At the r2SCAN level, NbW3Mo2 [Imma, No. 74] shows a formation energy of -0.07 eV per atom.
According to HSE06, In2AlP3(110) [Cmc21, No. 36] (d_slab = 4.0 Å) has a mean distance to the nearest neighbour of 2.390 Å, a distance between the film's outermost nuclei of 3.299 Å and a shortest distance between two atoms of 2.296 Å.